DFT results

Q: What does MACE-MPA-0 (machine-learned potential) give for InGaBi2Se6 in P-6m2, no. 187?
A: The bulk modulus B is 48 GPa.